With a mean-field microkinetic model on rev-vdW-DF2 (worse than guessing on published processes), we obtain for thermal ALD of CuAl2 on Al/Cu-terminated θ-CuAl2(101) from Cu(hfac)(vtms), then AlH(CH3)2 (doses: 10 Pa for 2 s then 100 Pa for 10 s, with 5 s purges, hfac: hexafluoroacetylacetonate, vtms: vinyltrimethylsilane, SiC5H12) (remark: this model missed its lab check; the precursor already loosens a ligand as it lands; the model has no sink for the precursor's carbon, so any that stays limits growth; saturation is unsure, as dense layers rebuild the surface; the cycles deposit an excess of the co-reactant's metal, with solid Al2O3 favoured; the co-reactant alone keeps depositing its own metal) a net growth per cycle (GPC) of Al at 400 °C of 4e+06 atoms/nm² and a net growth per cycle (GPC) of Cu at 400 °C of 0.041 atoms/nm².

With a mean-field microkinetic model on optB88-vdW//rev-vdW-DF2 (worse than guessing on published processes), we obtain for thermal ALD of Ni2Al3 on Al-terminated Ni2Al3(10-11) from Ni(iPr-dad)2, then Al(N(CH3)2)3, then H2 (doses: 10 Pa for 2 s then 100 Pa for 10 s then 100 Pa for 10 s, with 5 s purges, iPr-dad: 1,4-diisopropyl-1,4-diazabutadiene) (remark: this model missed its lab check; the precursor already loosens a ligand as it lands; the model has no sink for the precursor's carbon, so any that stays limits growth; the cycles deposit an excess of the co-reactant's metal, with solid C favoured) a net growth per cycle (GPC) of Al at 400 °C of 4.4 atoms/nm² and a net growth per cycle (GPC) of Ni at 400 °C of 0.00 atoms/nm².

Calculations on thermal ALD of NiAl on Al-terminated NiAl(100) from Ni(iPr-amd)2, then Al(CH3CH(CH2)CH3)3 (doses: 10 Pa for 2 s then 100 Pa for 10 s, with 5 s purges, iPr-amd: N,N'-diisopropylacetamidinate) with a mean-field microkinetic model on rev-vdW-DF2 (worse than guessing on published processes) (remark: this model missed its lab check; the model has no sink for the precursor's carbon, so any that stays limits growth; no growth of NiAl, with solid AlN favoured; that may be false, as this functional puts deposition too far uphill; the co-reactant alone keeps depositing its own metal; not yet steady) yield a net growth per cycle (GPC) of Al at 100 °C of 0.13 atoms/nm² and a net growth per cycle (GPC) of Ni at 100 °C of 0.00 atoms/nm².

Calculations on thermal ALD of ZrAl3 on Al-terminated D023-ZrAl3(110) from Zr(N(CH3)2)4, then Al(CH3)3 (doses: 10 Pa for 2 s then 100 Pa for 10 s, with 5 s purges) with a mean-field microkinetic model on optB88-vdW//rev-vdW-DF2 (worse than guessing on published processes) (remark: this model missed its lab check; growth from the precursor alone may be false; the model has no sink for the precursor's carbon, so any that stays limits growth; saturation is unsure, as dense layers rebuild the surface; the cycles deposit an excess of the co-reactant's metal, with solid C favoured; the co-reactant alone keeps depositing its own metal; the precursor alone deposits more if its residues can form a compound) yield a net growth per cycle (GPC) of Al at 400 °C of 3.1 atoms/nm² and a net growth per cycle (GPC) of Zr at 400 °C of 0.00 atoms/nm².